DFT results

1. ZrTiFe₂ (P4/mmm), vanadium replacing Ti, 1/8 substitution: r2SCAN meta-GGA lattice constant a 3.037 Å, lattice constant c 6.117 Å, mean distance from the doped site to its 8 nearest neighbours 2.541 Å, change in volume per atom -0.675 %
2. Ta₂WMoP₄(112̄0) surface (P6̄m2), 4.9 Å slab: r2SCAN meta-GGA density of states within about 0.2 eV of the Fermi level 0.517 states/eV per atom
3. MnIr3 (Pm-3m): r²SCAN+rVV10 density of states within about 0.2 eV of the Fermi level 1.078 states/eV per atom, mean Fermi velocity 3.509 10⁵ m/s, spin polarisation near the Fermi level 64.82 %, largest spin moment on one atom 3.302 μB
4. Zr₂TaSnSe₈, neutral Sn-on-Se antisite (site 7 of 8) in a sheet, periodic cell with 36 atoms: DFT (PBEsol) density of states within about 0.4 eV of the Fermi level 0.228 states/eV per atom
5. CrAl (Fd3̄m): r2SCAN meta-GGA lattice constant a 6.038 Å
6. Pt₂S₃Te (Pm): r²SCAN+D3(BJ) lattice constant a 5.190 Å, lattice constant b 3.663 Å, lattice constant c 6.355 Å, density 8.439 g/cm³, mean distance to the nearest neighbour 2.432 Å, mean distance from Te to its 3 nearest neighbours 2.624 Å
7. CrIr₃(111) surface (Pm3̄m), 4.4 Å slab: HSE06 hybrid DFT net magnetic moment 0.52 μB per atom
8. RuRhZnSn (F-43m), (110) surface, 8.7 Å film: r²SCAN+rVV10 work function 4.76 eV
9. Ni₂Si (dinickel silicide) (P6̄2m), As replacing Si (11-fold site), 1/9 substitution: BEEF-vdW (remark: doubtful: the average over energy may be far from the value at the Fermi level itself, and can even change the other way) density of states within about 0.4 eV of the Fermi level 0.333 states/eV per atom
10. MoAlSb, (100)-cut slab, thickness of about 9 Å, with substitution of the outermost Al by In: DFT (PBEsol) density of states within about 0.2 eV of the Fermi level 0.716 states/eV per atom
11. Y₂ScGe₂ (P4/mbm): HSE06 hybrid DFT computed band gap 0.00 eV
12. ScNi₂P₂ (I4/mmm): PET-OMat-S (machine-learned potential) elastic constant C44 72.78 GPa, Poisson's ratio (Hill average) 0.315, longitudinal speed of sound in a polycrystal 6.578 km/s, transverse speed of sound in a polycrystal 3.421 km/s, elastic Debye temperature 483.7 K